Calculated properties

PBE0-D3(BJ) on r²SCAN+rVV10 geometries run on borosilicate glass with an atomic ratio B:Si = 4:15 (modeled as Si30B8O72), reaction Si-O + H2 → Si-H + H-O of one molecule with one Si-O bond, r(Si–O) = 1.62 Å, θ(Si–O–B) = 136°, one bond selected for low ETS, attacked Si CN = 4 (O), leaving O CN = 1 (B) + 1 (Si) (remark: the glass is a bond-switching model) finished: calculated band gap Eg at Γ of the pristine host (no molecule present) = 8.24 eV, calculated reactant-state energy gap of the cell at the Gamma point (molecule alongside) = 8.30 eV, calculated zone-center band gap of the transition-state supercell = 7.44 eV, calculated supercell band gap at Γ in the product state = 8.33 eV
PBE0-D3(BJ) on r²SCAN+rVV10 geometries run on amorphous SiOCN with 11% H (modelled as Si40O40N18C10H14), reaction Si-C + HCl → Si-Cl + H-C of one molecule with one Si-C bond, at one 2.02 Å bond picked as typical, with the attacked Si bonded to 2 O and 2 C, and the leaving C to 4 Si at angles of 100°, 110° and 122° to the bond (remark: the glass is a bond-switching model; the highest of 2 saddles) finished: calculated zone-center band gap of the transition-state supercell = 4.66 eV
PBE0-D3(BJ) on r²SCAN+rVV10 geometries run on La2Si2O7 in the amorphous state, reaction La-O + NH3 → La-NH2 + H-O of one molecule with one La-O bond, for cleavage of one 2.16 Å bond chosen for its low transition- and final-state energies, with attack on La bound to 6 O and the leaving O bridging 3 La at 127° and 138° to the cleaved bond (remark: a learned potential made the glass; the attacked bond doesn't fully break) finished: calculated zone-center band gap of the transition-state supercell = 5.85 eV, calculated supercell band gap at Γ in the product state = 5.96 eV
r²SCAN+rVV10 run on amorphous Ta3N5, reaction Ta-N + H2S → Ta-SH + H-N of one molecule with one Ta-N bond, at one 2.09 Å bond picked as typical, with the attacked Ta bonded to 5 N, and the leaving N to 4 Ta at angles of 97°, 99° and 148° to the bond (remark: a learned potential made the glass) finished: calculated band gap Eg at Γ of the pristine host (no molecule present) = 1.68 eV, calculated reactant-state energy gap of the cell at the Gamma point (molecule alongside) = 1.64 eV